Relaxed structures from a DFT study of interstitial O near the interface of amorphous HfO2 on amorphous InGa3Zn2O8

They can include metastable forms and reference structures, such as a clean host or a free molecule. Learned potentials proposed many of the starting structures, and made any amorphous part.

A periodic cell (Ga30Hf40In10O161Zn20, charge -2), relaxed in r2SCAN:
261
Lattice="11 0 0 0 11 0 0 0 25.96" pbc="T T T"
O 1.386 7.288 0.196
O 0.732 1.326 0.434
Ga 1.745 9.148 0.61
O 4.4 0 0.684
O 4.503 5.673 0.696
O 3.645 8.467 0.93
Zn 4.838 1.882 0.981
O 10.087 6.081 1.05
In 9.884 2.463 1.144
O 10.883 8.687 1.194
O 7.581 9.984 1.234
Zn 7.306 0.905 1.655
O 1.886 5.377 1.749
O 7.165 5.759 1.727
Zn 6.92 7.83 1.8
O 1.714 10.389 2.01
Ga 1.549 1.238 2.135
Zn 5.691 4.538 2.102
Ga 0.525 6.781 2.14
Ga 4.542 9.776 2.112
In 9.463 9.759 2.133
O 3.275 2.033 2.246
O 6.265 2.638 2.161
In 3.499 6.714 2.422
O 9.318 0.868 2.516
O 0.618 2.877 2.541
O 9.012 3.756 2.616
Ga 8.917 5.681 2.573
O 8.657 7.797 2.624
Zn 2.602 3.801 2.743
O 5.238 7.996 2.906
O 5.87 0.094 2.997
O 1.792 7.875 2.979
O 4.253 4.899 3.426
Zn 7.604 2.927 3.624
O 10.667 5.855 3.554
Zn 4.197 1.03 3.74
Ga 1.851 9.647 3.725
O 3.692 10.039 3.782
Ga 0.131 4.103 3.878
O 1.205 0.625 4.123
O 9.915 9.698 4.296
O 8.261 5.879 4.429
In 10.091 0.866 4.514
Ga 6.735 10.687 4.543
O 1.877 4.236 4.633
In 8.752 7.902 4.688
Ga 5.265 7.915 4.772
O 3.413 6.895 4.944
O 6.893 8.923 4.927
O 8.014 1.001 5.009
O 10.242 2.986 5.077
O 6.583 3.506 5.12
Ga 3.446 5.029 5.183
O 3.687 1.993 5.272
O 1.554 9.199 5.526
Ga 7.134 5.143 5.609
O 5.879 6.46 5.727
O 5.83 0.295 6.043
In 1.897 1.303 6.006
Zn 5.064 2.87 6.209
Ga 2.67 7.974 6.22
Zn 10.8 9.402 6.294
O 4.468 8.658 6.473
O 10.823 0.368 6.588
O 9.65 7.877 6.554
Ga 7.475 1.13 6.817
Ga 10.421 3.369 6.849
O 4.093 4.524 6.872
Ga 4.698 10.379 7.127
O 1.075 2.702 7.327
O 7.847 5.183 7.349
O 2.973 0.007 7.376
O 10.454 5.099 7.42
Zn 5.616 7.215 7.434
O 6.307 2.33 7.629
O 9.082 2.277 7.629
Ga 9.075 6.571 7.69
O 1.96 7.393 7.79
O 8.29 10.733 7.83
Ga 9.955 0.516 8.265
O 7.346 7.623 8.3
Zn 0.874 5.847 8.355
In 7.692 3.584 8.719
O 0.3 9.877 8.702
O 5.724 10.389 8.654
Ga 4.202 4.643 8.8
O 4.513 6.628 8.919
Ga 7.404 9.409 8.886
Ga 2.122 10.323 8.867
Zn 1.751 2.636 9.04
Zn 5.452 1.515 9.206
O 3.755 2.849 9.174
O 10.158 6.896 9.274
Ga 2.822 7.371 9.491
O 2.342 5.444 9.648
O 3.401 9.174 9.565
O 5.991 4.593 9.654
O 1.939 0.758 9.974
Ga 10.681 8.69 10.015
O 9.898 1.003 10.087
O 7.166 2.015 10.116
In 6.306 6.631 10.199
O 8.905 9.324 10.166
O 8.849 4.149 10.487
O 6.389 8.827 10.522
O 1.302 7.839 10.62
Ga 9.529 5.866 10.736
Ga 4.818 9.883 10.653
O 4.834 0.704 10.826
O 1.122 3.118 10.784
Ga 8.297 0.902 11.043
Zn 0.49 0.427 11.163
In 3.29 1.981 11.22
O 8.113 6.842 11.237
Ga 1.833 4.781 11.441
Zn 7.181 3.444 11.552
O 3.528 4 11.727
O 10.967 5.304 11.704
Ga 7.921 8.791 11.72
O 5.039 6.681 11.867
O 0.056 9.602 11.887
In 10.241 3.127 12.018
O 7.677 10.662 12.247
O 4.442 9.346 12.363
O 8.313 2.087 12.528
Ga 4.721 5.059 12.534
Ga 1.103 8.039 12.505
O 10.939 1.282 12.829
O 2.092 6.318 12.829
O 2.756 0.912 12.921
O 6.235 4.14 12.977
Zn 5.646 8.066 13.174
O 1.27 3.709 13.344
O 10.551 7.385 13.395
O 7.549 8.233 13.413
Zn 10.34 10.407 13.486
Zn 3.426 10.209 13.634
O 9.69 4.188 13.807
Hf 0.236 5.507 13.881
Hf 7.394 0.802 14.101
Hf 1.519 1.919 14.109
O 2.07 8.612 14.066
O 4.295 5.24 14.385
Zn 8.893 7.413 14.536
O 5.701 2.022 14.695
Hf 3.161 6.919 14.706
O 8.905 10.665 14.759
Hf 5.751 4.017 15.041
O 4.893 7.948 14.956
O 0.531 10.822 15.056
O 6.098 10.608 15.248
O 8.436 2.125 15.354
O 1.655 5.658 15.368
O 2.991 2.409 15.491
O 3.286 10.563 15.523
O 7.346 5.057 15.574
O 10.072 5.937 15.617
O 0.333 2.231 15.74
Hf 9.153 4.061 15.819
Hf 9.923 0.847 16.124
Hf 4.582 0.979 16.111
O 7.944 7.856 16.158
Hf 1.548 9.463 16.159
Hf 6.163 8.855 16.404
O 2.689 7.673 16.591
O 10.983 8.105 16.684
O 5.402 3.937 17.007
Hf 1.82 2.989 17.146
O 10.967 4.125 17.068
Hf 0.693 6.21 17.091
O 5.479 7.184 17.525
O 10.137 10.38 17.504
O 5.945 1.207 17.584
O 8.441 4.265 17.702
Hf 9.133 8.495 17.733
Hf 6.867 5.633 17.777
O 9.506 1.824 17.896
O 3.497 1.871 17.88
O 4.936 9.715 17.879
O 7.491 9.706 17.856
O 2.137 10.098 17.889
O 2.203 4.82 17.997
Hf 3.692 8.074 18.422
O 1.04 1.763 18.524
O 8.243 6.848 18.663
Hf 5.285 2.85 18.796
Hf 10.069 3.634 18.913
O 10.764 5.758 18.904
O 1.661 7.496 18.951
Hf 6.404 10.948 19.185
Hf 10.074 0.407 19.272
Hf 2.676 0.505 19.322
O 6.055 4.793 19.375
O 10.156 8.435 19.512
O 3.843 6.454 19.647
O 6.93 2.103 19.763
Hf 1.799 5.597 19.917
O 4.634 0.919 19.978
O 3.263 9.415 20.056
O 8.336 10.803 20.071
O 8.843 4.516 20.218
O 0.791 10.776 20.169
O 0.743 3.879 20.297
O 4.181 3.425 20.401
Hf 9.465 6.487 20.441
O 9.874 2.072 20.466
Hf 0.992 8.764 20.466
O 6.113 9.729 20.871
O 2.361 1.6 21.129
Hf 4.772 5.308 21.149
O 0.432 6.8 21.243
Hf 7.664 3.219 21.3
O 8.052 7.677 21.278
Hf 0.56 2.293 21.591
O 2.68 5.592 21.727
Hf 8.042 9.637 21.778
O 6.675 4.88 21.934
Hf 4.379 9.016 21.868
O 10.187 9.53 21.862
Hf 4.232 1.958 22.007
O 5.296 7.146 21.995
O 2.313 8.435 22.096
O 9.175 5.703 22.391
O 6.271 2.105 22.452
O 4.226 10.922 22.532
O 4.308 3.93 22.838
O 8.8 2.81 22.908
Hf 7.315 6.627 22.931
Hf 1.605 6.785 23.028
O 0.563 3.531 23.1
O 0.426 0.961 23.293
O 7.16 8.658 23.42
O 8.531 10.879 23.39
Hf 10.573 10.165 23.678
O 0.336 8.264 23.852
O 3.18 1.685 24.012
Hf 9.704 4.439 23.952
O 4.296 8.869 24.007
Hf 7.273 2.073 24.345
O 0.343 5.78 24.437
O 5.848 5.914 24.443
O 3.093 6.22 24.403
Hf 3.876 10.83 24.607
O 6.093 0.279 24.655
Hf 1.254 2.279 24.724
Hf 4.376 4.365 24.726
O 8.63 6.497 24.675
O 7.976 3.931 24.941
O 1.996 10.185 25.046
Hf 7.441 9.86 25.099
O 9.431 9.325 25.188
Hf 4.644 7.418 25.344
O 5.533 2.884 25.368
O 2.504 3.822 25.428
O 10.647 3.425 25.452
Hf 10.312 7.455 25.465
Ga 1.745 5.478 25.8
Zn 7.336 5.501 25.82
O 8.312 1.339 25.921
O 6.365 8.213 25.917

A periodic cell (Ga30Hf40In10O161Zn20, charge +1, net moment 1 μB), relaxed in r2SCAN:
261
Lattice="11 0 0 0 11 0 0 0 25.96" pbc="T T T"
O 1.665 1.23 0.342
Ga 0.845 4.74 0.321
Ga 1.758 9.253 0.481
O 4.41 0.057 0.605
O 4.54 5.761 0.741
O 0.663 7.817 0.71
O 3.482 8.501 0.864
Zn 4.687 1.989 0.961
In 9.245 2.554 0.95
O 10.252 5.733 1.085
O 7.55 9.917 1.327
Zn 7.106 0.778 1.727
O 1.891 5.534 1.745
O 7.195 5.853 1.703
Zn 7.062 7.922 1.752
In 9.644 9.864 1.804
O 0.81 10.243 1.798
Ga 4.492 9.827 2.02
O 0.265 2.274 2.084
O 6.214 2.6 2.134
Zn 5.721 4.587 2.086
Ga 1.859 0.917 2.152
O 0.696 3.516 2.259
Ga 0.544 6.757 2.287
O 9.05 7.799 2.256
O 9.111 0.879 2.422
O 3.287 2.186 2.361
In 3.505 6.811 2.416
Ga 8.902 5.547 2.547
O 8.811 3.698 2.623
Zn 2.657 3.928 2.897
O 5.195 8.18 2.873
O 3.079 10.484 3.046
O 5.721 0.026 3.114
O 1.728 7.899 3.152
O 4.356 5.013 3.43
Zn 7.466 2.83 3.677
O 10.604 6.039 3.746
Ga 1.319 9.65 3.672
Zn 4.214 1.131 3.779
O 1.153 0.705 4.029
O 10.289 9.665 3.97
In 10.091 0.966 4.337
O 8.133 6.042 4.261
In 9.13 7.9 4.417
Ga 6.837 10.635 4.518
O 2.098 4.519 4.703
Ga 5.491 7.899 4.713
O 7.16 8.859 4.696
Ga 0.307 4.739 4.836
O 3.549 7.064 4.864
O 8.055 1.03 4.953
O 10.459 3.04 4.993
O 6.547 3.564 5.157
Ga 3.744 5.243 5.232
O 3.666 1.851 5.409
Ga 7.239 5.176 5.57
O 1.667 9.455 5.556
O 5.877 6.412 5.74
O 5.961 0.239 6.023
In 1.869 1.002 6.016
Ga 2.795 8.156 6.127
Zn 5.013 2.875 6.273
O 10.706 0.307 6.449
O 9.764 7.892 6.415
O 4.628 8.753 6.362
Zn 10.97 9.362 6.585
O 10.989 4.977 6.719
Ga 7.526 1.141 6.802
Ga 10.524 3.182 6.827
O 4.159 4.575 6.905
Ga 4.799 10.429 7.148
O 8.125 5.197 7.231
Zn 5.566 7.246 7.43
O 3.069 10.952 7.448
O 1.002 2.302 7.468
O 6.351 2.337 7.604
O 9.098 2.306 7.606
Ga 8.917 6.838 7.648
O 2.039 7.513 7.67
O 8.341 10.775 7.844
Zn 0.878 5.941 8.108
Ga 10.022 0.587 8.226
O 7.33 7.736 8.183
O 0.412 9.943 8.64
In 7.712 3.639 8.692
O 5.771 10.44 8.682
Ga 4.214 4.693 8.823
O 4.525 6.687 8.934
Ga 7.435 9.482 8.893
O 10.186 6.636 8.998
Ga 2.247 10.365 8.975
Zn 1.856 2.653 9.066
Zn 5.519 1.539 9.217
O 3.827 2.879 9.165
Ga 2.795 7.393 9.436
O 2.314 5.481 9.528
O 6.043 4.677 9.56
O 3.443 9.161 9.688
O 2.058 0.795 10.056
O 9.958 0.977 10.068
O 7.221 2.064 10.098
Ga 10.792 8.927 10.106
O 8.99 9.247 10.099
In 6.299 6.668 10.247
O 8.874 4.141 10.461
O 6.461 8.856 10.504
Ga 9.585 5.857 10.597
O 1.236 7.834 10.556
Ga 4.888 9.907 10.732
O 1.108 3.162 10.757
O 4.924 0.735 10.852
Ga 8.35 0.949 11.032
O 8.184 6.86 11.104
Zn 0.578 0.614 11.218
In 3.417 2.042 11.26
Ga 1.816 4.839 11.379
Zn 7.223 3.473 11.579
O 3.545 4.103 11.612
O 10.971 5.368 11.672
Ga 8.003 8.775 11.697
O 5.074 6.74 11.913
O 0.179 9.711 11.866
In 10.26 3.18 12.032
O 7.824 10.647 12.213
O 8.337 2.105 12.528
Ga 4.706 5.11 12.541
Ga 1.15 8.077 12.498
O 4.583 9.437 12.457
O 2.111 6.378 12.779
O 2.825 0.991 12.947
O 10.983 1.357 12.891
O 6.182 4.121 12.961
O 1.311 3.799 13.319
Zn 5.722 8.098 13.254
O 10.591 7.48 13.389
O 7.625 8.191 13.369
Zn 10.364 10.448 13.477
Zn 3.461 10.261 13.669
O 9.709 4.229 13.792
Hf 0.232 5.579 13.853
Hf 7.434 0.812 14.111
Hf 1.607 2.041 14.112
O 2.131 8.656 14.051
O 4.261 5.259 14.37
Zn 8.938 7.483 14.577
O 5.755 2.026 14.706
Hf 3.178 6.959 14.711
O 8.914 10.666 14.769
O 4.917 7.96 15.001
Hf 5.686 4.014 15.052
O 0.49 10.736 15.074
O 8.506 2.138 15.338
O 1.637 5.721 15.337
O 6.125 10.615 15.289
O 3.09 2.528 15.492
O 7.283 5.062 15.572
O 10.047 5.982 15.594
O 3.284 10.623 15.555
O 0.479 2.134 15.784
Hf 9.101 4.119 15.785
Hf 9.96 0.838 16.128
Hf 4.617 1.003 16.122
O 7.935 7.897 16.176
Hf 1.56 9.459 16.169
Hf 6.158 8.87 16.469
O 2.697 7.675 16.603
O 10.985 8.111 16.716
O 5.39 3.912 17.03
O 10.945 4.111 17.01
Hf 0.682 6.21 17.08
Hf 1.845 2.988 17.168
O 10.1 10.38 17.534
O 5.944 1.179 17.633
O 5.459 7.17 17.559
O 8.424 4.263 17.691
Hf 6.833 5.623 17.805
Hf 9.13 8.488 17.763
O 3.486 1.85 17.887
O 9.512 1.82 17.904
O 7.48 9.687 17.941
O 2.141 10.083 17.91
O 2.176 4.831 17.999
O 4.932 9.691 17.977
Hf 3.667 8.063 18.447
O 1.031 1.787 18.575
O 8.225 6.828 18.678
Hf 5.272 2.827 18.807
Hf 10.049 3.631 18.872
O 10.736 5.74 18.883
O 1.637 7.484 18.977
Hf 10.051 0.411 19.285
Hf 2.638 0.492 19.325
Hf 6.39 10.916 19.253
O 6.045 4.764 19.41
O 10.126 8.403 19.557
O 3.823 6.455 19.7
O 6.906 2.075 19.805
Hf 1.772 5.599 19.926
O 4.602 0.91 20.004
O 3.213 9.379 20.117
O 8.823 4.497 20.219
O 0.761 10.76 20.169
O 8.348 10.785 20.151
O 0.702 3.884 20.305
O 4.143 3.43 20.4
Hf 9.464 6.451 20.43
O 9.809 2.081 20.512
Hf 0.965 8.743 20.526
O 6.135 9.711 20.977
O 2.314 1.605 21.135
Hf 4.742 5.294 21.169
Hf 7.655 3.207 21.289
O 0.4 6.747 21.257
O 8.065 7.624 21.317
Hf 0.521 2.312 21.564
O 2.635 5.549 21.754
Hf 8.119 9.569 21.812
Hf 4.347 8.991 21.864
O 10.298 9.458 21.912
Hf 4.187 1.972 21.954
O 6.648 4.846 21.965
O 5.311 7.131 22.038
O 2.245 8.371 22.194
O 6.205 2.095 22.462
O 9.162 5.609 22.455
O 4.134 10.911 22.488
O 4.253 3.957 22.866
Hf 7.266 6.597 22.933
O 8.621 2.814 23.038
O 0.431 3.534 23.113
Hf 1.575 6.686 23.09
O 0.412 0.934 23.302
O 7.296 8.607 23.517
O 8.695 10.695 23.49
Hf 10.684 10.09 23.732
O 3.221 1.727 23.926
Hf 9.666 4.36 23.95
O 0.159 8.065 23.925
O 4.331 8.915 24
Hf 7.018 2.118 24.359
O 3.121 6.36 24.368
O 6.037 0.242 24.53
O 5.816 5.892 24.463
Hf 3.865 10.835 24.52
O 0.287 5.7 24.644
Hf 1.374 2.185 24.675
Hf 4.133 4.488 24.73
O 8.521 6.306 24.728
O 1.878 10.067 24.816
Hf 7.47 9.935 25.126
O 8.123 3.723 25.334
Hf 4.654 7.433 25.321
O 5.416 2.998 25.372
O 2.341 3.886 25.455
Hf 10.137 7.297 25.455
O 10.732 3.266 25.599
O 9.594 9.364 25.557
O 8.073 1.09 25.828
Zn 7.167 5.357 25.819
O 6.332 8.303 25.914

A periodic cell (Ga30Hf40In10O161Zn20, charge +2), relaxed in r2SCAN:
261
Lattice="11 0 0 0 11 0 0 0 25.96" pbc="T T T"
O 6.266 8.398 0.034
Ga 0.887 4.846 0.188
O 0.586 1.307 0.377
Ga 1.81 9.378 0.55
O 4.273 10.994 0.649
Zn 4.563 1.924 0.815
O 4.493 5.814 0.792
O 0.409 8.178 0.886
O 3.434 8.476 0.91
O 10.29 5.87 0.953
In 9.73 2.427 1.082
O 7.766 9.872 1.321
Zn 7.399 0.664 1.731
O 1.819 5.545 1.673
O 7.179 5.819 1.706
Zn 7.067 7.944 1.775
In 9.882 9.741 1.803
O 1.121 10.393 1.969
Ga 1.382 1.296 2.124
O 3.115 2.041 2.144
Ga 4.505 9.783 2.075
Zn 5.597 4.811 2.171
O 7.009 2.479 2.264
Ga 0.52 6.809 2.271
O 5.645 2.816 2.366
O 0.618 3.043 2.379
O 8.964 7.745 2.354
O 9.407 0.815 2.474
Ga 8.91 5.694 2.53
In 3.439 6.805 2.507
O 9.134 3.811 2.631
Zn 2.553 3.846 2.734
O 5.853 0.074 2.926
O 5.231 8.088 2.875
O 1.735 7.908 3.134
O 4.118 4.912 3.431
O 3.434 10.219 3.514
Zn 4.122 1.103 3.639
O 10.603 5.898 3.598
Ga 0.044 4.092 3.835
Ga 1.594 9.697 3.752
Zn 8.084 2.892 4.006
O 10.33 9.584 3.955
O 1.194 0.767 4.087
O 8.166 6.049 4.304
In 10.131 0.672 4.538
In 9.075 7.934 4.522
Ga 6.763 10.68 4.475
O 1.778 4.226 4.608
Ga 5.473 7.93 4.73
O 7.121 8.915 4.697
O 3.396 6.877 4.92
O 8.078 0.953 4.98
O 10.093 2.978 5.01
O 6.686 3.56 5.108
O 3.72 2.033 5.221
Ga 3.333 5.036 5.216
Ga 7.19 5.224 5.578
O 1.642 9.345 5.604
O 5.865 6.458 5.714
O 5.878 0.269 5.971
In 1.957 1.299 6.005
Zn 5.106 2.94 6.138
Ga 2.752 8.032 6.155
O 4.574 8.712 6.338
O 9.741 7.913 6.484
O 10.829 0.32 6.572
Zn 0.049 9.301 6.716
Ga 7.462 1.111 6.806
Ga 10.418 3.401 6.791
O 4.057 4.519 6.849
Ga 4.744 10.403 7.106
O 1.045 2.674 7.287
O 10.514 5.145 7.292
O 7.916 5.209 7.296
O 3.044 0.057 7.394
Zn 5.636 7.237 7.423
O 6.296 2.331 7.588
O 9.074 2.309 7.576
Ga 9.111 6.624 7.64
O 2.003 7.459 7.73
O 8.312 10.75 7.793
Ga 9.934 0.615 8.219
O 7.39 7.653 8.228
Zn 0.912 5.882 8.276
O 5.768 10.433 8.626
In 7.686 3.619 8.687
O 0.39 9.834 8.673
Ga 4.184 4.667 8.785
O 4.532 6.666 8.891
Ga 7.449 9.419 8.855
Ga 2.197 10.358 8.889
Zn 1.745 2.657 9.007
Zn 5.439 1.576 9.188
O 3.761 2.854 9.151
O 10.197 6.899 9.224
Ga 2.84 7.399 9.454
O 5.991 4.625 9.589
O 2.364 5.461 9.581
O 3.457 9.193 9.566
O 1.933 0.788 9.966
O 9.904 1.016 10.043
Ga 10.723 8.69 10.022
O 7.155 2.043 10.09
O 8.947 9.331 10.121
In 6.317 6.643 10.186
O 8.851 4.161 10.45
O 6.425 8.836 10.476
O 1.343 7.836 10.607
Ga 4.877 9.906 10.628
Ga 9.55 5.871 10.692
O 4.824 0.733 10.783
O 1.154 3.148 10.76
Ga 8.302 0.927 11.013
Zn 0.483 0.435 11.144
In 3.273 2.022 11.222
O 8.14 6.864 11.194
Ga 1.846 4.826 11.405
Zn 7.218 3.477 11.562
O 3.549 4.056 11.67
O 10.975 5.316 11.687
Ga 7.962 8.811 11.677
O 5.063 6.726 11.869
O 0.071 9.599 11.854
In 10.276 3.139 12.023
O 7.696 10.672 12.211
O 4.561 9.44 12.382
O 8.336 2.101 12.496
Ga 4.728 5.092 12.532
Ga 1.129 8.043 12.498
O 10.97 1.286 12.814
O 2.103 6.323 12.819
O 2.805 0.932 12.927
O 6.236 4.159 12.971
Zn 5.687 8.083 13.173
O 1.278 3.706 13.338
O 10.58 7.403 13.403
O 7.588 8.244 13.376
Zn 10.357 10.409 13.466
Zn 3.449 10.226 13.637
O 9.7 4.194 13.807
Hf 0.248 5.511 13.874
O 2.117 8.632 14.039
Hf 7.402 0.808 14.091
Hf 1.547 1.924 14.117
O 4.294 5.255 14.375
Zn 8.938 7.461 14.548
O 5.717 2.031 14.697
Hf 3.172 6.931 14.71
O 8.91 10.669 14.734
O 4.917 7.963 14.942
Hf 5.735 4.023 15.041
O 0.529 10.804 15.042
O 8.454 2.132 15.334
O 6.112 10.618 15.262
O 1.658 5.675 15.367
O 3.018 2.437 15.5
O 3.293 10.578 15.529
O 7.326 5.066 15.592
O 10.068 5.95 15.612
O 0.382 2.196 15.768
Hf 9.128 4.084 15.808
Hf 9.928 0.846 16.107
Hf 4.593 0.995 16.11
O 7.95 7.889 16.149
Hf 1.552 9.469 16.158
Hf 6.163 8.867 16.42
O 2.697 7.688 16.593
O 10.986 8.11 16.698
O 5.4 3.94 17.023
O 10.953 4.124 17.058
Hf 0.679 6.208 17.08
Hf 1.82 2.991 17.156
O 5.468 7.184 17.527
O 10.127 10.383 17.501
O 5.942 1.205 17.61
O 8.432 4.27 17.72
Hf 9.133 8.495 17.741
Hf 6.847 5.63 17.792
O 9.507 1.833 17.884
O 3.487 1.873 17.895
O 4.94 9.713 17.922
O 7.49 9.704 17.889
O 2.139 10.102 17.896
O 2.182 4.825 18.017
Hf 3.682 8.082 18.424
O 1.03 1.79 18.577
O 8.234 6.848 18.678
Hf 5.274 2.842 18.792
Hf 10.046 3.646 18.897
O 10.749 5.762 18.91
O 1.652 7.507 18.979
Hf 6.401 10.933 19.207
Hf 10.068 0.422 19.252
Hf 2.663 0.5 19.32
O 6.062 4.777 19.412
O 10.132 8.431 19.547
O 3.843 6.47 19.676
O 6.908 2.091 19.801
Hf 1.78 5.615 19.918
O 4.621 0.926 19.997
O 3.25 9.415 20.087
O 8.356 10.796 20.113
O 0.766 10.785 20.188
O 0.718 3.904 20.336
O 8.844 4.525 20.267
O 4.181 3.434 20.425
Hf 9.463 6.495 20.441
O 9.836 2.084 20.472
Hf 0.968 8.765 20.503
O 6.134 9.728 20.922
O 2.355 1.6 21.144
Hf 4.753 5.316 21.15
Hf 7.63 3.233 21.282
O 0.41 6.784 21.275
O 8.047 7.666 21.321
Hf 0.548 2.289 21.528
O 2.672 5.58 21.742
Hf 4.367 9.022 21.846
Hf 8.094 9.617 21.788
O 10.255 9.449 21.937
Hf 4.213 1.986 21.972
O 6.64 4.877 21.985
O 5.3 7.158 22.027
O 2.285 8.427 22.144
O 6.227 2.125 22.519
O 9.141 5.698 22.488
O 4.219 10.942 22.51
O 4.237 3.945 22.894
Hf 7.235 6.65 22.937
O 8.698 2.789 22.957
O 0.475 3.461 23.143
Hf 1.635 6.753 23.062
O 0.42 0.927 23.234
O 7.187 8.687 23.487
O 8.64 10.77 23.468
Hf 10.655 10.139 23.728
Hf 9.667 4.353 23.874
O 3.18 1.702 24.048
O 0.357 8.199 23.984
O 4.271 8.896 24.007
Hf 7.114 2.154 24.392
O 3.106 6.33 24.413
O 0.321 5.781 24.516
O 5.788 5.932 24.499
Hf 3.918 10.83 24.532
O 6.069 0.292 24.69
Hf 1.267 2.155 24.669
Hf 4.14 4.472 24.749
O 8.46 6.562 24.751
O 1.912 10.3 24.946
O 8.068 3.86 25.113
Hf 7.498 9.919 25.104
O 5.452 3.004 25.419
Hf 10.183 7.338 25.374
Hf 4.618 7.442 25.364
O 10.69 3.499 25.546
O 2.348 3.8 25.494
O 9.573 9.393 25.455
Zn 7.208 5.42 25.802
O 8.208 1.202 25.919
